Task: estimate the r2SCAN + one-dimensional multiphonon theory with HSE06 coupling result for a chlorine–hydrogen defect pair (Cl_C–H_i) in 4H-SiC (#186) (on the hexagonal site of C, net spin 0 μB at charge 0 and 1 μB at charge -1) (remark: a lower electronic state was found; the carrier changes its orbital on the way; depends on the cell's size; such values missed their lab check badly, and real capture can be far faster).
Answer: direct multiphonon capture cross-section at 300 K (electron capture at charge 0) 5.8e-17 cm²

Task: estimate the LDA result for yttrium and tungsten co-doped tetragonal-phase HfO2 (P42/nmc), at 6.25% and 3.12% of cation sites, respectively (stress-free, one quasi-random Hf29Y2WO64 cell) (remark: the same calculation in r2SCAN+rVV10 missed its lab check; the tetragonal cell has distorted in this method).
Answer: energy relative to the polar Pca21 phase 31.1 meV per formula unit

Q: What does HSE06 ΔSCF on r2SCAN+rVV10 geometries give for a Si atom (in Cl2Si; bonded to 2 Cl, and to 2 O of the surface) of the adsorbed product of the step SiCl3* → SiCl2* + Cl* (earlier: Si2Cl6 dissociates at its bond to SiCl3; SiCl3 = trichlorosilyl) on clean m-HfO2(-111) (coverage 0.76 per nm²) (remark: its lab check passed, but had no case like this; the product may have lower forms)?
A: The core-level Si 2p3/2 binding energy (from the vacuum level of the adsorbate-free surface, calibrated to one measured line) is 108.38 eV.

Task: estimate the r2SCAN result for PdSi (#62) (MnP-type structure, axes b < a < c, in shear on (101) along [010], other stresses relaxed).
Answer: volume change (at 15.8% shear strain) 1.7 % and volume change (at 17.5% shear strain) 2.4 %

Task: estimate the HISS result for the chlorine-on-oxygen substitutional defect in InGaZnO4 (amorphous, low density, 5.53 g/cm³) (mean over sites) (remark: a learned potential made the glass; not checked against measurements; a lower hop is often missed; one hop doesn't show how mobile it is; the sites that gave a value needn't be typical).
Answer: lowest single-hop barrier (charge +1, Cl moves to another place) 1.08 eV

Q: What does RPBE on rescaled rev-vdW-DF2 geometries give for an interstitial N atom just below the stepped (10-15) surface of ruthenium (1.0 N atoms/nm², most stable site 2.15 to 4.3 Å deep) (remark: the same calculation in rev-vdW-DF2 missed its lab check on pure metals)?
A: The absorption energy (N taken from gaseous NH3 minus 3/2 H2, negative if exothermic) is 2.97 eV and the energy relative to N on the surface is 3.10 eV.

Task: estimate the r2SCAN result for W substituting for Al at the coincidence interface of RuAl(110) with Si-terminated 3C-SiC(111) (substituting on the most compressed Al site, one solute atom per 1.64 nm², matched at 13:20 surface cells, rotated by 16.1°, SiC strained by 0.8% and -1.3%) (remark: not checked against measurements; an idealized interface, with no sites tried inside the SiC; the host has moments that may be an artifact).
Answer: segregation energy from a substitutional site in bulk RuAl (negative if bound) 0.32 eV

Q: What does DD-r2SCAN give for Bi on Si's site next to Pt on Si's site in diamond cubic Si (Fd-3m) (net spin 0 μB at charge +1 and 1 μB at charge 0) (remark: the spin is unsure)?
A: The mass-weighted displacement ΔQ between the charge states (+1/0) is 7.65 amu^½ Å and the largest displacement of an atom between the charge states (+1/0) is 0.36 Å.

Task: estimate the HSE06 on r2SCAN geometries result for an O atom (bonded to 3 In; 2.65 Å from the defect) at an O vacancy holding two H (charge 0; as two H on metals; the missing O was bonded to 3 In and 1 Ga; nearest metals In at 2.1 Å, Ga at 2.2 Å, In at 2.3 Å, In at 2.4 Å and In at 3.3 Å) in amorphous In-Ga oxide (In:Ga = 3:1) (remark: such values missed their lab check; a learned potential made the glass).
Answer: quadrupole coupling C_Q of ¹⁷O 5.13 MHz

Q: What does PBEsol ΔSCF on r2SCAN+rVV10 geometries give for an F atom (bonded to C, and to Zr of the surface) of intact adsorbed CF4 on bare monoclinic ZrO2(-111) (coverage 0.75 per nm²) (remark: not checked against measurements)?
A: The core-level F 1s binding-energy shift (relative to F bonded to C in gaseous CF4) is -0.71 eV.

Q: What does HSE06 (relaxed in HSE06) give for one F atom replacing one O atom in amorphous In-Ga oxide (In:Ga atomic ratio 2:1) (at an O site originally bonded to In at 2.12 Å, In at 2.15 Å, In at 2.24 Å, In at 2.26 Å, Fermi level at the conduction band minimum, against ½F2 and ½O2) (remark: a learned potential made the glass; not checked against measurements; one site in one model; it settled at another place or with other bonds; includes a lasting rearrangement of the glass)?
A: The formation energy (charge +1) is -1.64 eV.

Task: estimate the r2SCAN result for P on Zr's site in amorphous Zr41Si11N48 (mean over sites) (remark: not checked against measurements; a learned potential made the glass).
Answer: substitution energy (against bulk P and bulk Zr) 3.61 eV